Calculated properties

## a free-standing (101) film of 8 cation layers cut from polar orthorhombic (Pca21) HfO2, polar axis c, with 1 × (3 O replaced by 2 N) on each face per 36 Å² cell, faces named by its polarization as cut
LDA on r2SCAN+rVV10 geometries results
remark: not checked against measurements
ΔE_bulk of the parent phase relative to the m-phase (P21/c): 48.6 meV per cation

## a free-standing (101) film of 8 cation layers cut from polar orthorhombic (Pca21) ZrO2, polar axis c, with 1 HCl taken up on each face per 37 Å² cell, faces named by its polarization as cut
r2SCAN on r2SCAN+rVV10 geometries results
remark: not checked against measurements
ΔE_bulk of the parent phase relative to the m-phase (P21/c): 50.0 meV per cation

## freestanding Hf0.5Zr0.5O2 membrane with (101) faces and 2 cation layers, derived from the tetragonal P42/nmc polymorph, indexed on a 3.6 × 3.6 × 5.2 Å cell, Hf and Zr in alternate planes, in-plane lattice relaxed, with areas as cut, bare
one-shot HSE06 on r2SCAN+rVV10 orbitals and geometries results
remark: not checked against measurements
ΔE_bulk of the parent phase relative to the m-phase (P21/c): 125.9 meV per cation